Calculated properties

At the WC level, a (001) film of TiLiO2 (~8 Å thick, outermost Ti replaced by In) shows a density of electronic states g(E) within roughly 0.2 eV on either side of the Fermi level of 0.218 states/eV per atom.
At the rVV10 level, the (10-10) surface of wurtzite AlN (thickness t = 8.1 Å) shows an EA of 3.3 eV. Experimentally, AlN (P63mc) has an electron affinity of 1.9 eV.